Simulation summary

r2SCAN+D4 gives SiHBr3 (space group P63) a density of 2.96 g/cm³.
r2SCAN+rVV10 gives monoclinic NaLiGeS3 (space group #8) a formation energy of -0.96 eV/atom.